DFT results

Task: estimate the DFT (r2SCAN) result for Ca at the Mg position (Ca_Mg) in B1 magnesium selenide (site fraction 1/27).
Answer: substitution energy -1.48 eV

Task: estimate the DFT (PBEsol) result for a slab model of the (0001) surface of Ni9Pt2Mn (~12 Å thick ({111} of the parent cubic lattice), outermost Ni replaced by Co).
Answer: mean distance to the nearest neighbour 2.483 Å, height between the outermost atoms 10.34 Å and distance from a replaced site to the nearest atom of the rest of the film 2.461 Å

Q: What does vdW-DF2 give for a neutral Rh-site vacancy (V_Rh) (site 1 of 4) in CuRh9Mn2 [P4/mmm, #123] (48-atom simulation cell)?
A: The density of states within about 0.4 eV of the Fermi level is 1.356 states/eV per atom, the spin polarisation near the Fermi level is 25.21 %, the net spin moment of the cell is 20.89 μB and the largest spin moment on one atom is 2.747 μB.

Task: estimate the hybrid DFT (HSE06) result for GaBaLiP2 [C2/m, #12].
Answer: volume 22.1 Å³ per atom

Q: What does BEEF-vdW give for the (001) surface of BaMg2Au [Cmcm] (8.4 Å film) (remark: doubtful: it includes the strain energy of another functional's geometry)?
A: The surface energy is 0.65 J/m².

Q: What does MACE-MPA-0 (machine-learned potential) give for Cd6S2Se3Te [P31m, #157]?
A: The shear modulus (Hill average) is 14.03 GPa, the Young's modulus (Hill average) is 37.83 GPa, the elastic constant C11 is 60.66 GPa, the elastic constant C12 is 34.64 GPa, the elastic constant C13 is 27.92 GPa and the elastic constant C33 is 72.51 GPa.

Q: What does rVV10 give for a 2D sheet of Sn2TaS6 [C2/m, #12] (number of layers: 1)?
A: The work function is 5.71 eV.

Task: estimate the r2SCAN+SOC result for Cd at the In position (Cd_In) (next to 2 Sb and 2 Te) in In3AgSb2Te2 [P-4m2, #115] (site fraction 1/12).
Answer: substitution energy 0.34 eV

Task: estimate the BEEF-vdW result for Te at the Cl position (Te_Cl) (site 1 of 3) in Ru2Cl5Br [Amm2, #38] (site fraction 1/20) (remark: doubtful: it includes the strain energy of another functional's geometry).
Answer: substitution energy 1.01 eV

Task: estimate the OFR2 result for Bi substituting for Sn in TaSnSe2 [P-6m2] (1 in 9) (remark: doubtful: it includes the strain energy of another functional's geometry).
Answer: substitution energy -0.03 eV

Task: estimate the r2SCAN+rVV10 result for the (100) surface of CaZn2AlSi [I-4m2] (10.0 Å film).
Answer: work function 3.86 eV

Q: What does DFT (r2SCAN) give for the (100) surface of YTi2Ir2 [I4/mmm] (6.3 Å film)?
A: The density of states within about 0.2 eV of the Fermi level is 1.091 states/eV per atom.

Q: What does DFT (r2SCAN) give for a neutral O-site vacancy (V_O) in CdGeTeO6 [P312, #149] (27-atom simulation cell)?
A: The theoretical widest gap near the Fermi level is 2.116 eV and the theoretical gap between filled and empty levels is 2.116 eV.

Q: What does HSE06+D3 give for a sheet of SnZrBr6 [C2/m] (2 layers)?
A: The cleavage energy is 0.14 J/m².

Task: estimate the r2SCAN+rVV10 result for Ge substituting for Ti in 1T-TiTe2 [P-3m1] (25% Ge).
Answer: lattice constant a 3.887 Å, lattice constant c 6.417 Å, mean distance from the doped site to its 6 nearest neighbours 2.827 Å and change in volume per atom 2.691 %

Q: What does PET-MAD-S 1.6 (machine-learned potential) give for V3Pd6Cu2Ag [Cmmm]?
A: The shear modulus (Hill average) is 64.67 GPa, the Young's modulus (Hill average) is 169.1 GPa, the highest zone-centre vibration of the computed cell is 265.4 cm⁻¹, the energy of mixing from VPd2Ag and VPd2Cu in the P4/mmm structure is 11.59 meV/atom, the Poisson's ratio (Hill average) is 0.307 and the longitudinal speed of sound in a polycrystal is 4.819 km/s.

Task: estimate the DFT (r2SCAN) result for NiIr2Mo3 [Amm2, #38].
Answer: volume 14.3 Å³ per atom

Q: What does r2SCAN+D3(BJ) give for Ta4C2Se3S [Pm, #6]?
A: The density of states within about 0.4 eV of the Fermi level is 0.215 states/eV per atom and the energy of mixing from Ta2CS2 and Ta2CSe2 in the R-3m structure is 0.411 meV/atom.

Task: estimate the SevenNet-0 (machine-learned potential) result for Sr4SbTe2Cl [I4/mmm, #139] (remark: without LO-TO splitting).
Answer: top optical phonon 134 cm⁻¹

Q: What does DFT (PBEsol) give for Co2La [Fd-3m, #227]?
A: The density of states within about 0.4 eV of the Fermi level is 1.472 states/eV per atom and the largest spin moment on one atom is 0.203 μB.

Q: What does DFT (PBEsol) give for a neutral Cr antisite on the Pt site (Cr_Pt) (site 3 of 5) in Pt14CrMo [P4/mmm, #123] (supercell size: 32 atoms, reference: pure elements)?
A: The defect formation energy is -0.45 eV.

Q: What does HSEsol give for MgCu2Se2 [R-3m]?
A: The theoretical band gap is 1.27 eV.

Q: What does HISS give for Si4CSn2Ge [Cm, #8]?
A: The density of states within about 0.4 eV of the Fermi level is 0.093 states/eV per atom.

Task: estimate the DFT (r2SCAN) result for Au at the Ge position (Au_Ge) (site 4 of 5) in SnGe5SeTe5 [P1, #1] (site fraction 1/10).
Answer: theoretical widest gap near the Fermi level 0.384 eV and theoretical gap between filled and empty levels 0.000 eV